Calculated properties

With rev-vdW-DF2, we obtain for CHCHCHCHCH* dissociation to CHCHCCHCH* + H* at the (110) surface of molybdenum (remark: not checked against measurements) a reaction energy with each species adsorbed separately of -0.44 eV.
With rev-vdW-DF2, we obtain for the reaction cymene* → cyclo[C(CH(CH3)2)CHCHC(CH2)CHCH]* + H* on Ru(0001) (cymene: p-cymene) (remark: not checked against measurements) a reaction energy with each species adsorbed separately of -0.58 eV.